First-principles data

[r2SCAN meta-GGA] Si: silicon with 1 C and 1 P added, and 3 Si removed, in charge state +1, structure de65fd: ΔE vs. initial structure = -0.66 eV
[PBEsol] HfO2: polar orthorhombic HfO2 with 2 La and 2 H added, and 2 Hf and 1 O removed, in charge state −2, structure ecee6f: ΔE vs. initial structure = -0.26 eV